Simulation summary

Sc2Mo2C3 (P-1); PET-OMAD-S (machine-learned potential); volume: 12.6 Å^3/atom
BaPt4Pd8 (C2/m); rMS-RPBEl; density of states N(E) averaged over approximately E_F ± 0.4 eV: 1.193 states/eV per atom
KTlTe5 (Cm), substitutional Cs impurity at the K site (CsK), 1-in-4 replacement; r2SCAN; unit-cell edge length a: 11.39 Å; b lattice parameter: 9.110 Å; length of lattice vector c: 5.707 Å; average distance from the dopant site to its 9 nearest neighbors: 3.842 Å; lattice volume change on a per-atom basis: 2.083 %
BaCu2Sb2 (P4/nmm), (100) surface, 9.3 Å film; HISS (remark: doubtful: it includes the strain energy of another functional's geometry); γ_surf: 0.69 J m-2
Ir2Si (100) (Pnma), 13.1 Å thick film; r2SCAN; calculated electronic band gap: 0.00 eV
Hf3TiNi4Ga2Bi2 (C2); PBEsol; electron effective mass: 0.57 m_0
Ti2Ag (I4/mmm), substitutional Sn impurity at the Ti site (SnTi), 1-in-18 replacement; r2SCAN; energy of substitution: -0.32 eV
NiAl7 (Fm-3m), Si substituting for Al (next to 12 Al), 1 in 28; PBEsol; energy of substitution: 0.05 eV